Computed values

According to DFT-r2SCAN, ordered Sr₂Mg₀.₅Zn₀.₅N₂ [Cmmm] has an atomic volume of 19.6 A^3/atom.